Calculated properties

Ga4 O7 Sr1 (P6_3/m) / derived from a search for surface states (r2SCAN) (remark: may differ on a face or cut of like energy) / semilocal E_g(surface)/E_g(bulk) 92 %
MgGaAlON2 (Cmc21) / derived from a search for surface states (r2SCAN) / semilocal E_g(surface)/E_g(bulk) 89 %
Be4 N4 Zr1 (C2/c) / derived from a search for surface states (r2SCAN) / semilocal E_g(surface)/E_g(bulk) 100 %
magnesium silicon nitride (Pmc2_1) / derived from a search for surface states (r2SCAN) / semilocal E_g(surface)/E_g(bulk) 68 %
C (Fd-3m) / derived from a search for surface states (r2SCAN) (remark: may differ on a face or cut of like energy) / semilocal E_g(surface)/E_g(bulk) 45 %
Be1 N4 Si2 Zn1 (Pmn2_1) / derived from a search for surface states (r2SCAN) / semilocal E_g(surface)/E_g(bulk) 75 %
CdZnBe2Te4 (I-4) / derived from a search for surface states (r2SCAN+rVV10) / semilocal E_g(surface)/E_g(bulk) 96 %
Mg2Be4GaAl3N8 (P-3m1) / derived from a search for surface states (r2SCAN) / semilocal E_g(surface)/E_g(bulk) 94 %